PBEsol run on SbVTe4 (Pmn21, #31) finished: N(E) within ~0.4 eV of EF = 0.697 states/eV per atom